{"compound": "a-InGaZnO4 (cooling rate 3 K/ps)", "system": "O atom (neighbours Zn at 1.98 Å (which has 4 O), In at 2.13 Å (6 O), Ga at 2.18 Å (5 O), In at 2.20 Å (6 O)), defect-free, quenched sample 1, 1 eV broadening, energy scale calibrated to ZnO's measured peak", "method": "LAK with a full core hole on r2SCAN geometries", "remark": "such values missed their lab check; a learned potential made the glass", "O K-edge absorption threshold (taken at a cross-section of 0.25 Mb) [eV]": 532.11, "O K-edge XAS centroid (528–548 eV) [eV]": 538.18, "oxygen K-edge absorption peak energy (1st of 2 peaks) [eV]": 533.8, "O K-edge absorption peak energy (2nd of 2 peaks) [eV]": 538.5}
{"compound": "IrAl", "space_group": "Pm-3m", "system": "free-standing 2.96 nm thick (110) film, 14 atomic layers", "method": "PBEsol on rescaled r2SCAN geometries", "N(EF) [states/(eV atom)]": 0.222}
{"compound": "a-HfO2 with an OH site density of 6.7 sites/nm²", "system": "reaction O-H* + HfCp(NMe2)3 → O-Hf(C5H5)(NMe2)2* + HNMe2 (HfCp(NMe2)3 = (cyclopentadienyl)tris(dimethylamido)hafnium) at a full inhibitor layer of butylphosphonic acid (bound by BuPO3H2 + OH* → PC4H10O3* + H2O; 3.3 per nm²), less one molecule per cell,, 1.19 nm² cell, gas at 10 Pa", "method": "transition-state theory on optB88-vdW//r2SCAN+rVV10", "remark": "not checked against measurements; from a constrained structure, not a true saddle; one patch of a glass that a learned potential made; with estimated vibrations", "Arrhenius activation energy Ea with the adsorbed state as initial state, T = 250 °C [eV]": 0.20, "log10 of the first-order rate constant for reaction of the adsorbed species, in s⁻¹, at 250 °C": 6.2, "lg(k_rev/s⁻¹), T = 250 °C": 12.4, "log10 of the reaction probability at 250 °C": -0.2}
{"compound": "scandium-doped Hf0.5Zr0.5O2, monoclinic P21/c polymorph, 6.25% cation-site substitution, 1.56% of O sites vacant as compensation", "system": "clamped to the polar phase's (001) plane at -2% biaxial strain, in its own lowest orientation, one quasi-random Hf15Zr15Sc2O63 cell", "method": "PBEsol", "remark": "not checked against measurements", "average clamped static dielectric constant": 18.2, "ε⊥ at constant strain (long axis ∥ film normal, twofold axis in the film plane)": 15.8, "ε∞ (mean)": 5.12, "smallest eigenvalue of the static εr tensor at zero strain change": 15.5, "intermediate principal low-frequency dielectric constant at constant strain, ionic plus electronic": 19.2, "largest principal static dielectric constant at fixed strain": 20.0}
{"compound": "the reaction SiH2N(CH3)2* → SiHN(CH3)2* + H* on Co/Si-terminated CoSi(100)", "method": "harmonic transition-state theory on rev-vdW-DF2", "remark": "this method missed its lab check on barriers", "log10(kf/s⁻¹) at 200 °C": 9.6, "log10(kf/s⁻¹) at 300 °C": 10.3, "log10(kf/s⁻¹) at 400 °C": 10.8, "log10 of the site-normalized backward rate constant in s⁻¹ at unit coverages, 300 °C": 12.6}
{"compound": "rupture of the Ta–N bond of TaO(OH)2-NHTaO(OH)2 (a molecular model of the oxidised surface of tantalum nitride) by the OH⁻ anion in water", "system": "3 further explicit waters, etchant at 1 mol/L, hydrolysis", "method": "r2SCAN-D4/SMD//B3LYP-D4", "remark": "this method missed its lab check; includes the metal's uptake of water; the metal may hold too few waters; forms with a further bridge, which can be much lower, were left out", "Gibbs energy change ΔG for forming the prereaction complex from the separated reactants at 25 °C [kJ/mol]": -149.4, "free energy barrier to Ta–N bond breaking measured from the isolated reactants at 25 °C [kJ/mol]": -121.1, "G(product complex) − G(separated reactants) at 25 °C [kJ/mol]": -159.0}
{"compound": "formation of AlCl* and CoCl* from CoCl2* and Al* on the Al/Co-terminated CoAl (110) facet", "method": "RPBE//rev-vdW-DF2", "remark": "this method puts whole depositions too far uphill; the program warned about an electronic state", "ΔE_rxn (species adsorbed separately) [eV]": -1.73}
{"compound": "Li5In4", "space_group": "P-3m1", "system": "r2SCAN structure", "method": "HSE06 + Boltzmann transport with a constant relaxation time", "remark": "the same calculation in r2SCAN missed its lab check on Hall coefficients for a constant mean free path", "weak-field ordinary Hall coefficient at 295 K with the magnetic field along the a axis [×10⁻¹⁰ m³/C]": 4.37, "ordinary weak-field Hall coefficient at 295 K with the field along the c axis (negative for electron-like carriers) [×10⁻¹⁰ m³/C]": 7.67, "ordinary Hall effect (OHE) coefficient averaged over orientations at 295 K (weak field, negative for electrons) [×10⁻¹⁰ m³/C]": 5.47}
{"compound": "beta-trisilicon tetranitride", "system": "vacancy on N's site, 6h N site, charge +1, no free-carrier scattering, 1e20 defects/cm³, averaged over directions", "method": "PBEsol (partly with r2SCAN force constants) + T-matrix and Boltzmann transport", "remark": "the same calculation in r2SCAN missed its lab check on dopants that give free carriers; the defect's scattering is probably a little low; this method makes the pure crystal's conductivity far too high; a lower structure may have been missed; this charge state may not be the stable one", "extra thermal resistivity at T = 300 K [m K/kW]": 8.2}
{"compound": "Ba3Pb5", "space_group": "Cmcm", "system": "r2SCAN structure, axes b < a < c", "method": "PBEsol", "specific Sharvin conductance, (111) plane [×10¹⁵ S/m²]": 0.195}
{"compound": "amorphous In-Zn mixed oxide with a molar In-to-Zn ratio of 1:2", "system": "O atom (bonded to 1 In and 2 Zn at 1.90 to 2.04 Å), defect-free, quenched sample 2", "method": "r2SCAN with semicore states", "remark": "such values missed their lab check; a learned potential made the glass; the sign means little, as η is near 1", "C_Q(¹⁷O) [MHz]": 4.77}
{"compound": "SrZnSi", "space_group": "P6_3/mmc", "system": "r2SCAN structure", "method": "r2SCAN+SOC", "specific Sharvin conductance, (0001) plane [×10¹⁵ S/m²]": 0.0539, "specific Sharvin conductance, (10-10) plane [×10¹⁵ S/m²]": 0.120, "specific Sharvin conductance, (11-20) plane [×10¹⁵ S/m²]": 0.121, "specific Sharvin conductance, (10-11) plane [×10¹⁵ S/m²]": 0.114}